Formula & Theory & Remark & Thermochemical threshold at 0 K [eV] \\
\hline
gas-phase ion-pair formation e⁻ + AlMe(NMe2)2 → Al(NMe2)2⁺ + CH3⁻ + e⁻ & r²SCAN-D4//ωB97X-D3(BJ) & not checked against measurements & 9.86 \\
gas-phase dissociative electron attachment e⁻ + GaMe(CF3) → Ga(CF3)⁻ + CH3 & r²SCAN-D4//ωB97X-D3(BJ) & not checked against measurements & 0.59 \\
gas-phase ion-pair formation e⁻ + Zr(NH2)2(NMe2) → Zr(NH2)2⁺ + NMe2⁻ + e⁻ & ωB97M-V//ωB97X-D3(BJ) & not checked against measurements & 9.46 \\
dissociation of an isolated WHCl molecule into WCl and H⁻ upon capture of a free electron & B2GP-PLYP-D3(BJ)//ωB97X-D3(BJ) & not checked against measurements & 2.46 \\
gas-phase dissociative ionization e⁻ + HfH(NMe2) → Hf(NMe2) + H⁺ + 2 e⁻ & ωB97M-V//ωB97X-D3(BJ) & not checked against measurements; the spin-orbit correction may lower a closed shell slightly too much & 16.35 \\
gas-phase dissociative electron attachment e⁻ + Si(NMe2)2(OMe) → Si(NMe2)2 + OCH3⁻ & B2GP-PLYP-D3(BJ)//ωB97X-D3(BJ) & not checked against measurements & 1.44 \\
gas-phase ion-pair process e⁻ + As(NH2)3 → As(NH2)2⁺ + NH2⁻ + e⁻ & B2GP-PLYP-D3(BJ)//ωB97X-D3(BJ) & not checked against measurements & 8.62 \\
gas-phase dissociative ionization e⁻ + HfEt(NMe2)2 → Hf(NMe2)2⁺ + C2H5 + 2 e⁻ & PBE0-D3(BJ)//ωB97X-D3(BJ) & not checked against measurements & 8.40 \\